Calculated properties

| compound | system | theory | remark | EB(Ni 2p3/2) − EB(substrate Ni 2p3/2) [eV] |
|---|---|---|---|---|
| bare NiSi(010), in the setting Pnma, whose b is the shortest axis | surface Ni atom (bonded to 4 Si, and to Cl of the adsorbate; 0.1 Å above the adsorbate-free surface's top heavy atom; one of 2 alike) beside reacted MoCl5 (split into Cl4Mo (on Ni and Si) and Cl (on Si)), coverage 0.89 per nm² | PBEsol ΔSCF on r2SCAN+rVV10 geometries | its lab check passed, but had no case like this; the thin slab distorts; the surface is metastable, as it has a lower form; other products may be lower | -0.91 |